First-principles data

According to DFT-PBEsol, Mo substituting for Al at the coincidence interface of NiAl(110) with bcc Ta(110) (one solute atom per 0.70 nm², matched at 2:3 surface cells, rotated by 0°, Ta strained by 0.1% and 0.1%) (remark: the same calculation in r2SCAN missed its lab check; an idealized interface, with no sites tried inside the Ta; the conductor would break within itself first) has a Rice-Wang embrittlement energy per solute atom, signed negative for embrittlers and positive for cohesion enhancers, solute ending up on the NiAl fracture surface of 0.37 eV.
According to rev-vdW-DF2, H loss from SiH2Cl2* to give SiHCl2* and H* on the Si-terminated (111) facet of CoSi2 already carrying 9.0 Cl adatoms per nm² (1.12 nm² cell) (remark: the surface itself rearranges; the layer rearranges into a higher form than its reference, and a lower one may exist; may include a further rebuilding of the surface; a lower path may have been missed) has a d(Si–H) at the transition state for the bond being cleaved of 1.78 angstrom, a ν‡ (magnitude of the imaginary frequency, fixed slab) of 795 cm-1, a net QTAIM charge on the adsorbate in the transition state of -0.16 e and a zero-point energy correction to the forward activation energy of -0.09 eV.
According to DD-PBE0 + transition-state theory with r2SCAN prefactors, H at an interstitial site in amorphous Sn-Zn oxide (Sn:Zn = 1:2 at. ratio) (154-atom sample no. 6) (remark: a learned potential made the glass; the activation energy is too high, to judge by measurements on In-Ga-Zn oxides) has an activation energy of diffusion for the defect in the +1 charge state, 100–400 °C of 1.20 eV and a log10 of the diffusion pre-exponential factor D0 in cm²/s, charge state +1, 100 to 400 °C of -0.9.
At the RPBE on rescaled r2SCAN geometries level, the Ti-N pair (Ti on Ru's site and interstitial N) in Ru (space group P63/mmc) (96-site supercell) (remark: not checked against measurements; only an order of magnitude, with no vibrational entropy) shows a log10 of the equilibrium association constant K = [XY]/([X][Y]) in dilute solution at 100 °C (pair and free-solute concentrations per host atom) of 12.3 and a log10 of the equilibrium association constant K = [XY]/([X][Y]) in dilute solution at 400 °C (pair and free-solute concentrations per host atom) of 7.1.
At the DFT-PBEsol level, the band of the bend of OH bonded to Hf (one mode per cell) at the reacting site before the step O-H* + RuCp2 → O-Ru(C5H5)* + CpH on OH-covered monoclinic HfO2(-111) (2.3 terminal OH nm⁻², 2.3 bridging OH nm⁻²) (1.3 nm² cell) (remark: not checked against measurements) shows an IR intensity per cell from the dynamic dipole normal to the surface of 11 km/mol.
At the HSE06 on r2SCAN geometries level, a Zn atom (bonded to 5 O; 3.78 Å from the defect) at an O vacancy holding one H (charge -1; as H on metal; the missing O was bonded to 2 In and 2 Zn; nearest metals Zn at 2.1 Å, Zn at 2.2 Å, In at 2.5 Å, In at 2.5 Å and In at 3.2 Å) in amorphous In-Zn oxide (In:Zn = 2:1) (remark: such values missed their lab check; a learned potential made the glass; the structure isn't a minimum in HSE06; it may ionize in a larger cell; metals trap two of the electrons, and in HSE06 such forms are almost never as stable as charge +1; includes a lasting rearrangement of the glass) shows a QCC C_Q for Zn-67 of 16.8 MHz.
At the HSE06//r2SCAN+rVV10 level, originally adsorbate-free Si(111) in the (2×2) adatom/rest-atom reconstruction, with 7.8 Cl nm⁻² added by adsorption (1.53 nm² cell) (remark: a rebuilt layer, which a real surface needn't reach; r2SCAN+rVV10 missed its lab check on level shifts) shows an E_HOMO of the slab's top half (vs. vacuum level) of -6.27 eV and a LUMO energy of the top half of the slab with respect to the vacuum level of -4.63 eV.
According to rev-vdW-DF2//r2SCAN+rVV10, the ligand transfer F* + Al(CH3)3 → CH3* + AlF(CH3)2, which hands CH3 to a top Hf atom (originally bonded to 6 F) on HfOF2 in the amorphous phase (1.39 nm² cell) (remark: r2SCAN+rVV10 missed its lab check on barriers; a higher saddle may lie on the way; one site of one small amorphous model; the barrier may be largely the molecule's release from another site) has a ΔE‡ relative to the adsorbed state of 0.50 eV, a relative energy of the transition state, with the separated reactants as zero of -0.63 eV and a barrier for the reverse step, starting from the adsorbed products of 0.85 eV.
At the RPBE//rev-vdW-DF2 level, MoCp(CO)2(NO) adsorbed on Mo(321) precovered with 10.8 NH per nm² (1.67 nm² cell) (remark: the same calculation in rev-vdW-DF2 missed its lab check on clean surfaces; the surface itself rearranges; an adsorbed state may be short-lived; it may split as it lands) shows an E_ads (negative if bound) of 0.05 eV.
According to LAK on r2SCAN geometries, AlP (F-43m) with S replacing 3.12% of the P atoms (7.6×10²⁰ cm⁻³) (periodic array of neutral dopants, at the undoped r2SCAN lattice, no spin-orbit coupling) (remark: not checked against measurements) has a ratio of doped to pristine band group velocity at the Fermi level, with supercell folding corrected for of 1, a retained spectral weight (unfolded band, Fermi surface) of 93 %, a projection of the band onto S atoms at the Fermi surface of 3.0 % and a projected weight of the undoped band on the atom to be replaced, at the Fermi surface of 1.4 %.
According to DFT (r2SCAN), an O atom (bonded to 1 Ga and 3 Zn; 3.50 Å from the defect) at interstitial H (charge +1; as a hydroxyl; nearest metals Zn at 2.5 Å, Ga at 2.7 Å, In at 2.8 Å, Zn at 3.0 Å and Zn at 3.1 Å) in amorphous multicomponent oxide with In, Ga and Zn cations in a mole ratio of 1:3:6 (remark: not checked against measurements; a learned potential made the glass; without the cell's charged background, about 0.2 eV higher per unit of positive charge; with the core hole its sign may differ) has an initial-state O 1s binding energy relative to the average for oxygen in the defect-free film of -0.02 eV and an initial-state O 1s core-level binding energy shift relative to the same atom in the defect-free structure of 0.05 eV.
According to transition-state theory on PBEsol with r2SCAN+rVV10's prefactor, a lone Ti adatom on 3% biaxially compressed Al(111) (remark: not checked against measurements; functionals disagree on its spin) has a jump rate per path along the easiest diffusion direction at 25 °C of 3.7e+08 s⁻¹, a jump rate per path along the easiest diffusion direction at 100 °C of 2.3e+09 s⁻¹, a jump rate per path along the easiest diffusion direction at 250 °C of 1.8e+10 s⁻¹ and a jump rate per path along the easiest diffusion direction at 400 °C of 5.9e+10 s⁻¹.